Calculated properties

## β-Si3N4, (Si_N–Si_N) defect complex, charge +1, spin 1/2, on the N site with 3 Si at a mean 1.73 Å and the N site with 3 Si at a mean 1.73 Å, about C3 symmetry, nucleus: Si with 4 Si at 2.20 to 2.43 Å, part of the defect, 2.43 Å from the atom with the most spin
DD-PBE0 on HSE06 geometries results
remark: this charge is never the stable one
local spin population from Voronoi analysis: 0.318 electrons

## monoclinic HfO2, (Lu_Hf–V_O) defect complex, charge 0, spin 1/2, on the O site with 3 Hf at a mean 2.08 Å, about C1 symmetry, nucleus: Hf with 7 O at 2.04 to 2.25 Å, 3.38 Å from the atom with the most spin
HSE06 results
local spin population from Voronoi analysis: 0.005 electrons
d-orbital spin population in the atom's PAW sphere: 0.004 electrons

## monoclinic Ga2O3, Os_Ga, charge +1, spin 1, on the Ga site with 6 O at a mean 2.00 Å, about Cs symmetry, nucleus: Os with 6 O at 1.96 to 2.06 Å, part of the defect and with the most spin
PBEsol on HSE06 geometries results
local spin population from Voronoi analysis: 1.359 electrons

## monoclinic ZrO2 (P21/c), Nb on Zr's site next to interstitial F, charge -2, spin 1, about C1 symmetry, nucleus: Nb with 7 O at 2.07 to 2.35 Å, part of the defect and with the most spin
PBEsol on HSE06 geometries results
local spin population from Voronoi analysis: 1.238 electrons

## zinc-blende GaAs (F-43m, no. 216), (N_As–Si_Ga) defect complex, charge 0, spin 1/2, about Cs symmetry, nucleus: Si with 1 N at 1.83 Å and 3 As at 2.45 to 2.46 Å, part of the defect and with the most spin
DD-PBE0 on HSE06 geometries results
remark: this charge is never the stable one; probably depends on the cell's size
local spin population from Voronoi analysis: 0.086 electrons

## alpha-GaN, (Ca_Ga–Mn_Ga) defect complex, charge +1, spin 1, about Cs symmetry, nucleus: Mn with 4 N at 1.73 to 1.83 Å, part of the defect and with the most spin
PBEsol on HSE06 geometries results
local spin population from Voronoi analysis: 1.716 electrons

## ordered Hf0.5Zr0.5O2 (Pc, no. 7), (La_Hf–Sc_Hf) defect complex, polar orthorhombic phase, Hf and Zr in alternate (001) planes, charge -1, spin 1/2, about C1 symmetry, nucleus: Hf with 7 O at 2.05 to 2.20 Å, 3.12 Å from the atom with the most spin
PBEsol on HSE06 geometries results
remark: this charge is never the stable one
local spin population from Voronoi analysis: -0.005 electrons

## diamond cubic Si (Fd-3m, no. 227), (Ga_Si–Se_Si) defect complex, charge 0, spin 1/2, about C3v symmetry, nucleus: Si with 4 Si at 2.35 to 2.36 Å, 3.72 Å from the atom with the most spin, mean of 6 alike
r2SCAN on HSE06 geometries results
remark: probably depends on the cell's size
local spin population from Voronoi analysis: 0.013 electrons

## 4H-SiC, complex formed by a magnesium substitutional on silicon and a vanadium substitutional on silicon, 4H polytype, charge -2, spin 1/2, on the quasi-cubic site of Si and the quasi-cubic site of Si, about C1 symmetry, nucleus: V with 4 C at 1.85 to 2.01 Å, part of the defect and with the most spin
DD-PBE0 on HSE06 geometries results
local spin population from Voronoi analysis: 0.997 electrons

## alpha-quartz SiO2 (P3_221, no. 154), (As_Si–Ga_Si) defect complex, charge +1, spin 1/2, about C1 symmetry, nucleus: Si with 4 O at 1.60 to 1.63 Å, 3.85 Å from the atom with the most spin
r2SCAN on HSE06 geometries results
remark: HSE06, which gave the structure, may spread the hole too far
local spin population from Voronoi analysis: -0.001 electrons

## 2H-AlN, (Hf_Al–V_Al) defect complex, charge 0, spin 1, about Cs symmetry, nucleus: Al with 4 N at 1.87 to 1.89 Å, 1.87 Å from the atom with the most spin, mean of 2 alike, the lower in isotropic coupling's size of 2 such
PBEsol on HSE06 geometries results
local spin population from Voronoi analysis: 0.002 electrons

## Ge-I, (P_Ge–V_Ge) defect complex, at the measured lattice, charge -2, spin 1/2, about Cs symmetry, nucleus: Ge with 4 Ge at 2.45 to 2.46 Å, 4.32 Å from the atom with the most spin, mean of 2 alike
HSE06 results
remark: probably depends on the cell's size; sensitive to the k-mesh
local spin population from Voronoi analysis: 0.017 electrons
PAW-sphere s spin population of the atom: 0.001 electrons
p contribution to the site's PAW-sphere spin magnetisation: 0.009 electrons

## A-type La2O3, (Si_La–Y_La) defect complex, charge 0, spin 1/2, about Cs symmetry, nucleus: La with 7 O at 2.39 to 2.88 Å, 3.69 Å from the atom with the most spin, mean of 2 alike
DD-PBE0 on HSE06 geometries results
remark: this charge is never the stable one
local spin population from Voronoi analysis: 0.117 electrons

## cassiterite (SnO2), (Ga_Sn–Ga_Sn) defect complex, charge -1, spin 1/2, about Cs symmetry, nucleus: Sn with 6 O at 2.05 to 2.10 Å, 3.64 Å from the atom with the most spin
r2SCAN on HSE06 geometries results
local spin population from Voronoi analysis: -0.001 electrons

## zinc-blende InP (F-43m, no. 216), (Mg_In–P_In) defect complex, charge 0, spin 1/2, about C1 symmetry, nucleus: P with 1 P at 2.27 Å and 3 In at 2.61 to 2.65 Å, 4.05 Å from the atom with the most spin
HSE06 results
local spin population from Voronoi analysis: 0.074 electrons
PAW-sphere s spin population of the atom: 0.005 electrons
p contribution to the site's PAW-sphere spin magnetisation: 0.029 electrons
d-orbital spin population in the atom's PAW sphere: 0.002 electrons

## HfSiO4 (I41/amd), N on O's site next to Si on Hf's site, charge -2, spin 1/2, about C1 symmetry, nucleus: Hf with 7 O at 2.12 to 2.29 Å and 1 N at 2.15 Å, 3.05 Å from the atom with the most spin
HSE06 results
local spin population from Voronoi analysis: 0.003 electrons
d-orbital spin population in the atom's PAW sphere: 0.002 electrons

## cubic Y2O3, Zn_Y, charge -2, spin 1/2, on the Y site with 6 O at a mean 2.28 Å, about C1 symmetry, nucleus: Y with 6 O at 2.25 to 2.35 Å, 3.17 Å from the atom with the most spin
r2SCAN on HSE06 geometries results
remark: this charge is never the stable one
local spin population from Voronoi analysis: 0.075 electrons

## rutile (TiO2), Tc_Ti, charge -1, spin 1, about D2h symmetry, nucleus: Tc with 6 O at 2.00 to 2.05 Å, part of the defect and with the most spin
PBEsol on HSE06 geometries results
local spin population from Voronoi analysis: 1.470 electrons

## α-Al2O3 (R-3c, no. 167), (Ge_Al–Y_Al) defect complex, charge 0, spin 1/2, about C3 symmetry, nucleus: Y with 6 O at 2.07 to 2.27 Å, part of the defect, 2.98 Å from the atom with the most spin
DD-PBE0 on HSE06 geometries results
remark: this charge is never the stable one
local spin population from Voronoi analysis: -0.002 electrons

## zinc-blende GaP (F-43m), Te on P's site next to a vacancy of P, charge +1, spin 1/2, about C1 symmetry, nucleus: P with 4 Ga at 2.35 to 2.38 Å, 2.38 Å from the atom with the most spin
r2SCAN on HSE06 geometries results
remark: this charge is never the stable one
local spin population from Voronoi analysis: 0.051 electrons

## zinc-blende Si0.5Ge0.5 (F-43m, no. 216), Ta_Si, an ordered alloy, charge 0, spin 1/2, about D2d symmetry, nucleus: Ge with 4 Si at 2.39 to 2.40 Å, 6.07 Å from the atom with the most spin, mean of 8 alike
DD-PBE0 on HSE06 geometries results
local spin population from Voronoi analysis: 0.002 electrons

## Si2N2O (Cmc21), B on Si's site next to O on N's site, charge -1, spin 1/2, about C1 symmetry, nucleus: Si with 1 O at 1.64 Å, 3 N at 1.71 to 1.78 Å and 1 B at 2.27 Å, 2.27 Å from the atom with the most spin
DD-PBE0 on HSE06 geometries results
remark: this charge is never the stable one
local spin population from Voronoi analysis: 0.113 electrons